First-principles data

At the GW (G0W0@PBEsol) level, CuPt-ordered GaAlAs2 (+2% biaxial strain parallel to (0001)) shows a computed smallest direct gap of 0.973 eV.